Simulation summary

HSE06 gives In2Al2PSb2As in C2 (on the lattice of Ga2Al2PSb2As) a mean distance to the nearest neighbour of 2.438 Å and a mean distance from the In site to its 4 nearest neighbours of 2.611 Å.
r2SCAN gives intermetallic MgCu₄In in #216 (in the unit cell of YCu₄In) a mean distance to the nearest neighbour of 2.682 Å and a mean distance from the Mg site to its 16 nearest neighbours of 3.012 Å.
r2SCAN predicts that intermetallic Ta₃Nb₄ in #139 ((110)-plane biaxial strain: +1.5%, cell clamped out of plane) has a mean distance to the nearest neighbour of 2.873 Å, a shortest distance from Nb to its first shell of neighbours of 2.867 Å and a longest distance from Nb to its first shell of neighbours of 2.910 Å.
r2SCAN gives NaMgBN₂ in #119 (-2.25% [001] uniaxial strain, lateral dimensions fixed) a mean distance to the nearest neighbour of 1.682 Å, a shortest distance from B to its first shell of neighbours of 1.336 Å and a longest distance from B to its first shell of neighbours of 1.336 Å.